Computed values

r2SCAN meta-GGA gives Ga5N2As2Sb in Cm a mean distance from N to its 4 nearest neighbours of 2.078 Å.
r2SCAN meta-GGA gives monoclinic In2Ga2Al2PN5 in C2, #5 a mean distance from N to its 4 nearest neighbours of 2.031 Å and a mean distance from P to its 4 nearest neighbours of 2.320 Å.
r2SCAN meta-GGA gives monoclinic Ga6Al4AsN3P6 in C2, #5 a mean distance from N to its 4 nearest neighbours of 2.034 Å and a mean distance from As to its 4 nearest neighbours of 2.416 Å.
DFT (PBEsol) gives triclinic Zn4Sn4PNAs6 in P1, #1 a mean distance from N to its 4 nearest neighbours of 2.112 Å.
r2SCAN meta-GGA gives monoclinic Ga3SiCN3 in Pm, #6 a mean distance from N to its 4 nearest neighbours of 1.932 Å.